crystal; case; functional; remark; result
4H-silicon carbide; Be_Si-Al_Si associate, 4H polytype, charge 0, spin 1/2, on the hexagonal site of Si and the quasi-cubic site of Si, about Cs symmetry, nucleus: Be with 2 C at 1.74 to 1.80 Å, part of the defect, 2.08 Å from the atom with the most spin; DD-PBE0 on HSE06 geometries; "the ground state is unsure; may be spin-contaminated"; "⁹Be Fermi contact parameter 6.15 MHz; dipolar hyperfine coupling constant T of ⁹Be (A∥ = a_iso + 2T) 1.36 MHz; ⁹Be quadrupole coupling constant -1.49 MHz; spin density integrated over the atom's Voronoi cell 0.083 electrons"
gallium(III) nitride; Be_i-P_N associate, charge +1, spin 1/2, about Cs symmetry, nucleus: Be with 2 N at 1.73 Å, 1 P at 2.09 Å and 5 Ga at 2.23 to 2.42 Å, part of the defect and with the most spin; DD-PBE0 on HSE06 geometries; this charge is never the stable one; "⁹Be Fermi contact parameter -71.5 MHz; dipolar hyperfine coupling constant T of ⁹Be (A∥ = a_iso + 2T) -4.40 MHz; ⁹Be quadrupole coupling constant 0.44 MHz; spin density integrated over the atom's Voronoi cell 0.335 electrons"
diamond (carbon); S_C-Be_C associate, charge -1, spin 1/2, about Cs symmetry, nucleus: Be with 3 C at 1.61 Å and 1 S at 1.76 Å, part of the defect, 1.76 Å from the atom with the most spin; HSE06; -; "⁹Be Fermi contact parameter 1.48 MHz; dipolar hyperfine coupling constant T of ⁹Be (A∥ = a_iso + 2T) -0.36 MHz; ⁹Be quadrupole coupling constant 1.76 MHz; ηQ 0.03; spin density integrated over the atom's Voronoi cell 0.005 electrons; spin-up minus spin-down s occupation in the atom's PAW sphere -0.001 electrons"
hexagonal boron nitride; Be_B-Be_B associate, at the measured lattice, charge 0, spin 1, about C1 symmetry, nucleus: Be with 3 N at 1.55 to 1.59 Å, part of the defect, 1.59 Å from the atom with the most spin; DD-PBE0 on HSE06 geometries; -; "⁹Be Fermi contact parameter 2.45 MHz; dipolar hyperfine coupling constant T of ⁹Be (A∥ = a_iso + 2T) -0.87 MHz; ⁹Be quadrupole coupling constant 2.40 MHz; spin density integrated over the atom's Voronoi cell 0.015 electrons"